Simulation summary

When Hf-site La in amorphous Hf41Si11N48 (mean over sites) is calculated with RPBE on r2SCAN geometries (remark: not checked against measurements; a learned potential made the glass; some hops end in hardly any well; sites were chosen for an easy hop of the host's atom), the barrier to jump into a neighbouring Hf vacancy is 1.15 eV and the Q − Q_self for the vacancy hop, with Hf as the self-diffusing atom (barrier difference less binding) is -1.05 eV.